* aqueous oxidation of the Ge-H bond of GeH(GeH3)2-H (a cluster model of germanium) by H2O2 with HF, one-step oxidation by 1 molar preassociated etchant with 3 added explicit waters: ωB97M-V/SMD//B3LYP-D4 (remark: this method missed its lab check; B3LYP-D4 and ωB97M-V disagree, so the saddle may be misplaced; probably too high, as this functional overestimates saddles with a long O-O bond; ωB97M-V's barriers for Ge and SiGe are far above those from measured etch rates) gas-phase ΔE_el part of the activation Gibbs energy at 25 °C 112.8 kJ mol⁻¹, implicit solvation term in ΔG‡ (25 °C) -9.9 kJ mol⁻¹, ZPE contribution to ΔG‡ at 25 °C -8.5 kJ mol⁻¹, thermal enthalpy term ΔH‡_therm of the Gibbs energy of activation at 25 °C 1.7 kJ mol⁻¹, entropy term (-TΔS) of the free energy barrier at 25 °C 49.8 kJ mol⁻¹
* initially bare MgO(100), after adsorbing 5.7 HF per nm², removal of one surface atom as MgF2(g), 1.41 nm² cell: rev-vdW-DF2//r2SCAN+rVV10 (remark: not checked against measurements; a rebuilt layer, which a real surface needn't reach; an upper bound) energy required for removal at the least strongly held site found, any ligands being taken from the surface 5.82 eV
* amorphous oxide with a metal composition of In:Ga:Zn = 1:2:1, O atom (neighbours Ga at 1.85 Å (which has 3 O), Ga at 1.85 Å (4 O), Zn at 2.00 Å (4 O); 2.86 Å from the defect) at an O vacancy (charge +1; the missing O was bonded to 1 In, 2 Ga and 1 Zn; nearest metals Ga at 1.8 Å, Zn at 2.3 Å, Ga at 2.4 Å, In at 2.5 Å and Ga at 3.6 Å): LAK on r2SCAN geometries (remark: a learned potential made the glass; this form is never the stable one in HSE06) integrated s spin density within the atom's PAW sphere 0.005 electrons, p component of the local spin magnetization in the PAW sphere 0.066 electrons
* gaseous Zn(dmap)2, dmap: 1-dimethylamino-2-propoxo: PBE0-D3(BJ) d(Zn-O), centre to ligand 1.862 Å, d(Zn-N), centre to ligand 2.176 Å, IAO charge on the central Zn 1.45 e, QTAIM charge on the central Zn 1.24 e
* Ti(C2H4)I3* dissociation to TiI3* + C2H4* on Al3Ti(110)-Al: harmonic transition-state theory on rev-vdW-DF2 (remark: this method missed its lab check on barriers; the program warned about an electronic state) 200 °C forward rate constant, log10(k/s⁻¹) 8.8, 300 °C forward rate constant, log10(k/s⁻¹) 9.6, 400 °C forward rate constant, log10(k/s⁻¹) 10.2, log10 of the site-normalized backward rate constant in s⁻¹ at unit coverages, 300 °C 11.0
* wurtzite Ga0.75Sc0.25N with 2.08% In on the cation sublattice, zero stress, one Ga35Sc12InN48 special quasirandom structure (SQS): HSE06 (remark: not checked against measurements) electromechanical coupling coefficient k_t² 6.7 %
* an adlayer of CO on Mo(321), 1.11 nm² cell: RPBE//rev-vdW-DF2 (remark: the surface itself rearranges; at best metastable in rev-vdW-DF2; a forced packing, past saturation; may be far too high, as forms that rebuild the surface were set aside) mean adsorption energy per adsorbate at 19.8 per nm² (negative values mean binding) -0.33 eV
* gas-phase dissociative electron attachment e⁻ + Sn(OtBu) → Sn⁻ + OtBu: r2SCAN-D4//ωB97X-D3(BJ) (remark: not checked against measurements) E_th (thermochemical, 0 K) 1.81 eV
* an isolated pair of neutral Cu and Ga atoms, lowest electronic state found, relative to the separate atoms: scalar-relativistic LDA (remark: not checked against measurements) interaction energy at a separation of 0.25 Å 9275.9 eV, interaction energy at a separation of 0.3 Å 6056.0 eV, interaction energy at a separation of 0.35 Å 4092.7 eV, interaction energy at a separation of 0.4 Å 2752.5 eV, interaction energy at a separation of 0.45 Å 1912.1 eV, interaction energy at a separation of 0.5 Å 1374.6 eV
* the aqueous cleavage of the Sc-O bond of Sc(OH)2(H2O)-OSc(OH)2(H2O) (a cluster model of Sc2O3) by water, 3 further explicit waters, in pure water, hydrolysis: B3LYP-D4/C-PCM (remark: this method missed its lab check; the metal has fewer neighbors than in many solids, so may react far more easily than its film; the metal may hold too few waters; ωB97M-V's barriers on metals are below measured ones; forms with a further bridge, which can be much lower, were left out) Gibbs free energy increase at 25 °C between the two points that define the ωB97M-V barrier 37.9 kJ mol⁻¹
* lone Pd atom on substrate-free pristine single-layer graphene: HSE06+rVV10 on r2SCAN+rVV10 geometries (remark: the same calculation in r2SCAN+rVV10 missed its lab check) binding strength at the deepest site, measured from the isolated atom (positive if bound) 1.19 eV, energy at the penetration transition state, referenced to the free atom 10.14 eV
* α-cristobalite SiO2(101) surface with 4.9 NH2/nm², band of the antisymmetric Si-N stretch of NH bonded to two Si (one mode per cell) at the reacting site after the step N-H* + SiMe3(NMe2) → N-SiMe3* + HNMe2, lateral cell size 1.6 nm²: rev-vdW-DF2 (remark: one of several forms of this termination; the product may have lower forms) average bond length for the stretching mode 1.726 Å